Within r2SCAN meta-GGA, WSiO₅ (C2/c) (remark: with most of the surface rearranged) is found to have a crystal elongation from the Wulff construction of 1.88, a degree of flatness of the equilibrium particle shape of 1.33, a fractional area of the dominant set of symmetry-equivalent faces on the Wulff polyhedron of 66 %, a weighted surface energy γ̄ (Wulff shape) of 0.67 J/m², a nanoparticle formation energy (size 5 nm) of -2.476 eV/atom and an ECS sphericity of 0.80.
HfMo6S14I4Br2Cl6 (C2/m) was studied in r²SCAN+D4, where its crystal elongation from the Wulff construction equals 1.15, its degree of flatness of the equilibrium particle shape equals 2.3, its fractional area of the dominant set of symmetry-equivalent faces on the Wulff polyhedron equals 24 %, its weighted surface energy γ̄ (Wulff shape) equals 0.16 J/m² and its nanoparticle formation energy (size 5 nm) equals -0.825 eV/atom.
Mg₂ZrIn₄ (I4/mmm) was studied in r²SCAN+rVV10 (remark: with most of the surface rearranged), where its crystal elongation from the Wulff construction equals 1.01, its degree of flatness of the equilibrium particle shape equals 1, its fractional area of the dominant set of symmetry-equivalent faces on the Wulff polyhedron equals 46 %, its weighted surface energy γ̄ (Wulff shape) equals 1.10 J/m², its nanoparticle formation energy (size 5 nm) equals -0.058 eV/atom and its ECS sphericity equals 0.96.
Within r²SCAN+rVV10, Ba2AgIn7 (P-4m2) is found to have a crystal elongation from the Wulff construction of 1.02, a degree of flatness of the equilibrium particle shape of 1, a weighted surface energy γ̄ (Wulff shape) of 0.74 J/m², a nanoparticle formation energy (size 5 nm) of -0.311 eV/atom and an ECS sphericity of 0.95.
Within r2SCAN meta-GGA, C-type gadolinium sesquioxide is found to have a crystal elongation from the Wulff construction of 1, a degree of flatness of the equilibrium particle shape of 1, a fractional area of the dominant set of symmetry-equivalent faces on the Wulff polyhedron of 100 %, a weighted surface energy γ̄ (Wulff shape) of 0.98 J/m² and a nanoparticle formation energy (size 5 nm) of -3.585 eV/atom.
YNiO₃ (yttrium nickelate) (Pnma) was studied in r2SCAN meta-GGA, where its crystal elongation from the Wulff construction equals 1.04, its degree of flatness of the equilibrium particle shape equals 1, its weighted surface energy γ̄ (Wulff shape) equals 1.49 J/m², its nanoparticle formation energy (size 5 nm) equals -2.397 eV/atom and its ECS sphericity equals 0.93.
KLa₄Ti₁₂Bi₁₈ (Fmm2) was studied in r²SCAN+rVV10, where its crystal elongation from the Wulff construction equals 1.04, its degree of flatness of the equilibrium particle shape equals 3.67, its fractional area of the dominant set of symmetry-equivalent faces on the Wulff polyhedron equals 66 %, its weighted surface energy γ̄ (Wulff shape) equals 0.48 J/m², its nanoparticle formation energy (size 5 nm) equals -0.405 eV/atom and its ECS sphericity equals 0.69.
Within r2SCAN meta-GGA, Na2ThOs4Si2P2 (Immm) (remark: with most of the surface rearranged) is found to have a crystal elongation from the Wulff construction of 1.09, a degree of flatness of the equilibrium particle shape of 1.34, a fractional area of the dominant set of symmetry-equivalent faces on the Wulff polyhedron of 80 %, a weighted surface energy γ̄ (Wulff shape) of 0.85 J/m², a nanoparticle formation energy (size 5 nm) of -0.084 eV/atom and an ECS sphericity of 0.88.